DFT results

At the DD-RSH-CAM level, cubic MgZrF6 shows a calculated Eg^dir of 14.10 eV.
According to DFT-PBEsol, Fe4Ga3Ge (P4/mmm) has a mean atomic volume of 11.6 Å^3/atom.